First-principles data

BaCr₄S₇ (P2₁/c)
functional: r2SCAN
net moment: 0.0 μB/atom

Ba2Ac3O2N2H (I4/mmm), (001) surface
functional: r²SCAN+rVV10
surface energy: 0.4 J/m2

C₃TaTi₂(130) (Immm)
functional: r2SCAN
work function: 3.9 eV

Ru₄Si₃Zn (Im3̄m)
functional: r2SCAN
energy of formation: -0.5 eV/atom

NbS(111) (P4/nmm)
functional: r²SCAN+rVV10
work function: 3.9 eV

ordered GaAl₂O₅ (Pnnm)
functional: r²SCAN+rVV10
volume: 12 Å³/atom

AlGa₂P₃(331̄) (Cc)
functional: r2SCAN
surface energy: 1.0 J/m2

Hf12O23 (Cm)
functional: r2SCAN
shear modulus: 45 GPa
Young's modulus: 125 GPa

As₂Mg (I4₁22)
functional: HSE06 with spin-orbit coupling where it matters, averaged at 300 K, over all directions
mean hole mass in HSE06: 0.41 mₑ

AlHfZn₂ (P4/mmm)
functional: r2SCAN
energy of formation: -0.4 eV/atom

TlSmMo2O8 (P4/nnc)
functional: r2SCAN
bulk modulus: 55 GPa

AgCo2O4 (P2/m)
functional: r2SCAN
bulk modulus: 115 GPa